First-principles data

compound, symmetry, system, theory, remark, result
HfSn4SSe9, -, "point defect Cl_Se (site 2 of 9) in a sheet, 1 in 18", r2SCAN+rVV10, doubtful, total spin moment per cell 0.024 μB; maximum local spin moment 0.002 μB
CuGaSnSe4, I-4, "point defect Ga_Sn×, 35-atom cell, from the pure elements", PET-OMAD-S (machine-learned potential), -, formation energy E_f -0.40 eV
Au2Cu, I4/mmm, "(001) surface, 5.7 Å film", LDA, -, work function φ 5.39 eV
AuAsTe, C2/m, "(001) surface, 6.6 Å film", HSE06, -, E_vac − E_VBM 5.01 eV
(100)-oriented Sn2MnTe4 surface, C2/m, 20.3 Å film, HSE06, -, work function φ 4.70 eV
Ca2VO3, Immm, "point defect Va_O× (site 2 of 2), 36-atom cell", HSE06, -, calculated width of the largest electronic gap close to EF 2.784 eV; calculated occupied-unoccupied gap 2.784 eV; total spin moment per cell 0.000 μB; maximum local spin moment 2.431 μB
Zr2Mo3Si4, P21/c, "neutral Si vacancy (next to 5 Mo, 1 Si and 3 Zr), 36-atom cell, from the pure elements", r2SCAN, -, formation energy E_f 2.45 eV
Ca2Pt3Cu, R-3m, -, HSE06, -, DOS within ~0.4 eV of EF 0.392 states/eV per atom
ordered Cu5Hg2Al0.5Ga0.5, Cmmm, -, r2SCAN+D3(BJ)+SOC, doubtful: it includes the strain energy of another functional's geometry, ΔE_mix vs. I4/mmm Cu5Hg2Al and I4/mmm Cu5Hg2Ga 0.235 meV per atom
(110)-oriented ScIrCoIn surface, F-43m, 6.7 Å film, r2SCAN+rVV10, -, specific surface energy 2.04 J/m2
ordered Sr0.75Ca0.25Zn, P4/mmm, "point defect W_Ca, 1 in 4", HSE06, -, DOS within ~0.4 eV of EF 0.609 states/eV per atom
manganese disulfide (MnS2), R-3m, "2D slab, 4 layers", rVV10, -, work function φ 5.89 eV
ordered Mg0.25Cd0.5Hg0.25Te, I-42m, "point defect Ga_Hg, 1 in 4", PBEsol, doubtful, substitution energy E_sub 0.29 eV
CaPdAgZn, R3m, "point defect Pt_Pd, 1 in 8", r2SCAN, -, DOS within ~0.4 eV of EF 0.373 states/eV per atom
Sc6Zr3S2O, C2/m, -, r2SCAN, -, DOS within ~0.4 eV of EF 0.883 states/eV per atom; ΔE_mix vs. Cmmm Sc2ZrO and Cmmm Sc2ZrS 21.72 meV per atom
(0001)-oriented Cu3Si2 surface, R-3m, 9.8 Å film, r2SCAN+D4, -, work function φ 5.09 eV
Zr5InPb3, P63/mcm, "point defect Ge_In, 1 in 4", optPBE-vdW, doubtful: it includes the strain energy of another functional's geometry, substitution energy E_sub -1.42 eV
Cd3HgS3Te, Pmm2, -, PET-MAD-S 1.6 (machine-learned potential), -, Hill-averaged shear modulus GH 16.08 GPa; Hill-averaged Young's modulus 43.82 GPa; νH 0.362
ordered Mg1.5Cd0.5SnO4, Imm2, "point defect Cd_Mg× (6-fold site), 28-atom cell", LAK, -, calculated width of the largest electronic gap close to EF 2.122 eV; calculated occupied-unoccupied gap 2.122 eV
Np2Pt2In, P4/mbm, "point defect Hf_Np, 1 in 12", r2SCAN, not the ground state, DOS within ~0.4 eV of EF 0.910 states/eV per atom; spin polarization near the Fermi level 42.43 %; total spin moment per cell 41.63 μB; maximum local spin moment 3.712 μB
(001)-oriented Zr3CoGe2 surface, Pnma, 5.2 Å film, HSE06, doubtful: it includes the strain energy of another functional's geometry, specific surface energy 1.82 J/m2
Ti3MoCu2, P4/mmm, -, r2SCAN, -, atomic volume 14.8 A^3/atom
CdSnZn2Te4, I-4, "(100) surface, 13.0 Å film", HSE06, "doubtful: the cells may differ in a second way, such as a distortion that only some of them made, so their differences needn't come from the stated change", calculated energy gap 1.33 eV
WMo2Se3Te3, -, 2D slab, sX-LDA, -, calculated width of the largest electronic gap close to EF 1.591 eV; calculated occupied-unoccupied gap 1.591 eV